- La2HfRh4As3 in P-4m2: r2SCAN meta-GGA formation energy -1.1 eV/atom
- cubic Fe7RhN2 in #225: r2SCAN meta-GGA magnetic moment at the Rh site 0.92 μ_B, magnetic moment at the N site 0.05 μ_B
- triclinic C13H14O6 in #2: r2SCAN+rVV10 CBM effective mass 4.00 m_e
- PbAcO2I in P21/m: r2SCAN+rVV10 shifted to the HSE06 gap index of refraction for b-polarized light (589 nm) 2.15, refractive index n_a at 589 nm 2.15, refractive index at 589 nm normal to the ab plane 2.18
- rhombohedral K2Hg(SeO3)2 in #166: r2SCAN meta-GGA calculated direct gap E_g^dir 2.67 eV, calculated E_g^SOC 2.59 eV
- monoclinic C4H8K2N4NiO10 in #14: r2SCAN+U+rVV10 magnetic moment per atom 0.0 Bohr magnetons per atom
- monoclinic AgW(PO4)2 in #12: HSE06 hybrid DFT calculated direct gap E_g^dir 1.84 eV
- tetragonal SrPd2S3 in #92: r2SCAN meta-GGA principal component of the electric field gradient at the strontium site -4.27 ×10²¹ V/m², electric field gradient asymmetry η at the strontium nucleus 0.39, Sr NQCC (absolute value) 31.5 MHz, highest Sr NQR frequency 5.18 MHz